First-principles data

| Compound | Space group | Functional | Bulk modulus [GPa] | measured |
|---|---|---|---|---|
| LiAg2VS4 | Pmn21 | r²SCAN | 44 | - |
| KIn2PTe2 | P-4m2 | r2SCAN+rVV10 | 34 | - |
| CaLaCrO₄F₃ | Cc, #9 | r²SCAN | 57 | - |
| WSeS | Cm, #8 | r2SCAN+rVV10 | 55 | - |
| AlTa3N6 | Ia-3 | r²SCAN | 270 | - |
| ordered Mg₃As₀.₅P₁.₅ | Ia3̄, #206 | r²SCAN | 60 | - |
| rhodium boride Rh₂B | Pbcn, #60 | r²SCAN | 251 | - |
| Y-Sn compound YSn | Cmcm, #63 | r²SCAN | 70 | - |
| sodium copper oxide Na₄Cu₂O₃ | Cmcm, #63 | r2SCAN+U | 60 | - |
| gadolinium aluminum niobium oxide GdAlNb₂O₆ | Ima2, #46 | r²SCAN | 172 | - |
| Zn₂NiSeO₆ | C2/c, #15 | r2SCAN+U | 165 | - |
| Ni3N | R-3c | PBEsol | 206 | - |
| K2Se3 | Immm | r2SCAN+rVV10 | 30 | - |
| ZnGaON | P3m1, #156 | r²SCAN | 174 | - |
| RbCuTeS3 | Pmn21 | r2SCAN+rVV10 | 22 | - |
| CaSiTeO₆ | P312, #149 | r²SCAN | 129 | - |
| ZnSnO₂F₂ | Pmma, #51 | r²SCAN | 156 | - |
| scandium tungsten oxide Sc₂WO₆ | P4₂/mnm, #136 | r2SCAN+U | 202 | - |
| VO(OH) | R3m | r2SCAN+rVV10 | 97 | - |
| Zn2GaAl | P4/mmm | r²SCAN | 83 | - |
| Cs₂Te₂S | Pnma, #62 | r2SCAN+rVV10 | 15 | - |
| potassium carbide KC₈ | Fddd, #70 | r²SCAN | 111 | - |
| aluminum titanium nitride AlTi₇N₈ | P4/mmm, #123 | r²SCAN | 293 | - |
| GeS₂ | Cmc2₁, #36 | r2SCAN+rVV10 | 28 | GeS2 (amorphous): bulk modulus = 13.5 GPa |
| PbMnSBr₂ | Cmcm, #63 | r2SCAN+U+rVV10 | 36 | - |
| K2(NO3)(N3) | Pmn21 | r2SCAN+rVV10 | 30 | - |
| calcium manganese oxide CaMn₃O₄ | Pm3̄m, #221 | r2SCAN+U | 147 | - |
| neodymium manganese oxide Nd₂Mn₂O₇ | Fd3̄m, #227 | r2SCAN+U | 190 | - |
| Sc₂SbN | P6₃/mmc, #194 | r²SCAN | 119 | - |
| LaMgTaO5 | P4/nmm | r²SCAN | 117 | - |
| ordered ScSe₀.₅S₀.₅ | R3m, #160 | r²SCAN | 97 | - |
| InSn4 | P6/mmm | r²SCAN | 51 | - |